First-principles data

According to SevenNet-l3i5 (machine-learned potential), NbMoCr2C2 (Pm, no. 6) has a formation energy of -0.18 eV/atom.

According to HSE06, AlGeNO2 (Imma, no. 74) (remark: doubtful: it includes the strain energy of another functional's geometry) has a formation energy of -1.27 eV/atom.

According to MS1, Tl4Se5Te (I4/m, no. 87) (remark: doubtful: it includes the strain energy of another functional's geometry) has a formation energy of -0.18 eV/atom.

At the LDA level, BaZrIrAl (F-43m, no. 216) shows a formation energy of -0.05 eV/atom.

At the PBEsol level, Zr3TaSb2As2 (P-6m2, no. 187) shows a formation energy of -0.80 eV/atom.

According to r²SCAN, Sc3ZrPd2 (P4/mmm, no. 123) has a formation energy of -0.61 eV/atom.

According to WC, Nb6GaSn (Pm-3, no. 200) (remark: doubtful: it includes the strain energy of another functional's geometry) has a formation energy of -0.19 eV/atom.

At the r²SCAN level, Na4ZnP2 (R-3m, no. 166) shows a formation energy of -0.51 eV/atom.

At the PBEsol level, ZrIrGa5 (P4/mmm, no. 123) shows a formation energy of -0.50 eV/atom.

According to mBEEF, Pb3Se4 (Pbam, no. 55) (remark: doubtful: it includes the strain energy of another functional's geometry) has a formation energy of -0.26 eV/atom.

At the rVV10 level, HfFeH (Pmma) shows a formation energy of -0.29 eV/atom.

At the WC level, SrLa2SnO6 (R-3, no. 148) shows a formation energy of -2.96 eV/atom.

According to PBEsol, BaAuP (P-6m2, no. 187) (remark: doubtful: it includes the strain energy of another functional's geometry) has a formation energy of -0.94 eV/atom.

At the PET-OMat-S (machine-learned potential) level, TiNb2Ir4Al (R-3m, no. 166) shows a formation energy of -0.56 eV/atom.

According to PBEsol, NaBeP (P63/mmc) has a formation energy of -0.45 eV/atom.

At the HSE06+D3(BJ) level, C16H4F6P2O2 (P-1, no. 2) shows a formation energy of -0.37 eV/atom.

At the HSE06 level, Ni5Al6 (Immm) (remark: doubtful: it includes the strain energy of another functional's geometry) shows a formation energy of -0.69 eV/atom.

According to PBEsol, Ni2PdAl (P4/mmm, no. 123) has a formation energy of -0.48 eV/atom.

According to PET-OMAD-S (machine-learned potential), Na3BiSe4 (Cmmm) has a formation energy of -0.60 eV/atom.

According to PBEsol, CdSnMg2O4 (Pmm2, no. 25) has a formation energy of -1.65 eV/atom.

According to r²SCAN, Cd2Zn3Se5 (I-4m2) has a formation energy of -0.80 eV/atom.

At the r²SCAN level, HfNb6P4 (P-6m2, no. 187) shows a formation energy of -0.89 eV/atom.

According to SevenNet-l3i5 (machine-learned potential), Ba4Ti3Se10 (I4/mmm, no. 139) has a formation energy of -1.54 eV/atom.

At the PBEsol level, Ti2CrCN2 (Fmm2, no. 42) shows a formation energy of -1.17 eV/atom.